Simulation summary

BiSb$_3$Te$_6$ [Cm], neutral bismuth-on-tellurium antisite defect (site 2 of 6), supercell size: 30 atoms, reference: pure elements / PBE+D4 / formation energy 0.53 eV
MoSi$_2$C$_3$ [P3m1], neutral silicon vacancy (site 2 of 2), 24-atom host supercell / DFT (PBE) / mean radial displacement of the defect's first coordination shell (positive outward) 0.210 angstrom / maximum displacement of a host atom from its unrelaxed position 0.255 angstrom
WMoGe2Si2 [Cmmm] / PET-OMAD-S (machine-learned potential) / volume 14.1 Å^3/atom
CaF2-type NiSi$_2$, (111)-oriented surface, 9.4 Å slab / DFT (PBE) / specific surface energy 1.01 J m⁻²
InBiTaSbO8 [Cm] / SevenNet-0+D3(BJ) (machine-learned potential) / enthalpy of formation -1.88 eV atom⁻¹
BaLaBi [Imm2], (010)-oriented surface, 7.8 Å slab / DFT (PBE) / average nearest-neighbor distance 3.484 angstrom / slab thickness between the outermost nuclei 6.336 angstrom / closest atom–atom distance 3.360 angstrom
Ga$_3$P$_2$As [Cmc2$_1$], (110)-oriented surface, 7.6 Å slab / DFT (PBE) / specific surface energy 0.58 J m⁻²
alpha-NaFeO2-type SrHfN2 [R-3m], (11-20) surface, 6.6 Å film / PW91 / electron affinity (EA) 1.07 eV
ScNi$_2$Si$_2$ [I4/mmm], cobalt at the nickel position, x_Co = 25% / DFT (PBE) / a 3.801 angstrom / cell length c 9.637 angstrom / average distance from the dopant site to its 4 nearest neighbors 2.260 angstrom / relative variation of the volume per atom -0.590 %
FeB-type TiSi [Pnma], germanium at the silicon position, x_Ge = 6.25% / rSCAN / N(E) within ~0.4 eV of E$_F$ 0.364 states/eV per atom
MnNi$_2$Ge$_2$ [Cmcm] / r2SCAN meta-GGA (remark: doubtful) / N(E) within ~0.2 eV of E$_F$ 1.323 states/eV per atom
O3-type NaCrS2 [R-3m], (11-20) surface, 5.3 Å film / r2SCAN meta-GGA / specific surface energy 1.08 J m⁻²